First-principles data

Within transition-state theory on optB88-vdW//r2SCAN+rVV10 (no better than guessing on published processes), the initial uptake of bis(2,4-dimethylpentadienyl)ruthenium after the inhibitor acetylacetone (enol) (100 Pa; a layer with a one-molecule gap in each cell wherever it stays) on bare Ru(0001) against amorphous Si3N4 having 4.3 NH2 and 4.3 NH sites per nm² (precursor pressure of 10 Pa) (remark: r2SCAN+rVV10 missed its lab check on sticking probabilities; first steps on ideal surfaces, not a film's selectivity; one patch of a glass that a learned potential made; the slab has a lower form; this approach missed its lab check on selectivity; uptake on Ru(0001) may be too high) is found to have a decadic logarithm of the uptake rate ratio r(Ru(0001))/r(Si3N4) at 150 °C of 23.2, a decadic logarithm of the uptake rate ratio r(Ru(0001))/r(Si3N4) at 250 °C of 18.4 and a decadic logarithm of the uptake rate ratio r(Ru(0001))/r(Si3N4) at 350 °C of 15.2.